DFT results

| formula | case | functional | remark | result |
|---|---|---|---|---|
| N dopant on the O site at the 180° (010) domain wall in orthorhombic Pca2_1 ZrO2 | with the tetragonal pattern kept and the polar layers in register, charge -1, defect at (0.25, 0.75, 0.25) of the non-polar parent's cell, 3-fold O site, one defect per 54 Å² of wall | HSE06 on r2SCAN+rVV10 geometries | not checked against measurements; the wall slides freely from some places; uncorrected for its images' field, which can attract the wall | energy of attraction between the defect and the domain wall (negative if they repel) 0.391 eV |
| Si_Hf–V_O pair at the 180° domain wall lying in the (100) plane of the polar o-phase (Pca2₁) of HfO2 | with the tetragonal pattern reversed and the polar layers in register, charge 0, defect at (0, 0, 0) and (0.25, -0.25, 0.25) of the non-polar parent's cell, 3-fold O site, one defect per 51 Å² of wall | r2SCAN on r2SCAN+rVV10 geometries | not checked against measurements; the defect partly reverses its neighbours; the wall is held partway through a step, so it depends on the defects' spacing | energy of attraction between the defect and the domain wall (negative if they repel) 0.642 eV |
| La_Hf–V_O pair at the 180° domain wall lying in the (010) plane of the polar o-phase (Pca2₁) of Hf0.5Zr0.5O2 | with the tetragonal pattern reversed and the polar layers in register, which is locally Pbca, cations ordered in planes that alternate along c, charge +1, defect at (0, 0, 0) and (0.25, -0.25, 0.25) of the non-polar parent's cell, 3-fold O site, one defect per 53 Å² of wall | PBEsol on r2SCAN+rVV10 geometries | not checked against measurements; the defect's form is only metastable; a lower form, in which an atom hops or much of the host moves, isn't counted; uncorrected for its images' field, which can attract the wall | energy of attraction between the defect and the domain wall (negative if they repel) 0.066 eV |
| vacancy of oxygen at the 180-degree domain wall on (010) in polar orthorhombic (Pca21) ZrO2 | with the tetragonal pattern kept and the polar layers in register, charge 0, defect at (0.25, 0.25, 0.25) of the non-polar parent's cell, 4-fold O site, one defect per 54 Å² of wall | r2SCAN+rVV10 | not checked against measurements | energy of attraction between the defect and the domain wall (negative if they repel) -0.017 eV; absolute energy difference between the two domains 0.002 eV |